Computed values

According to r2SCAN+rVV10, tantalum osmium arsenide (TaOsAs) (Pnma, No. 62) has a mean atomic volume of 15.3 Å3/atom.
At the r2SCAN meta-GGA level, MoGeSi (P4/nmm) shows a mean atomic volume of 14.2 Å3/atom.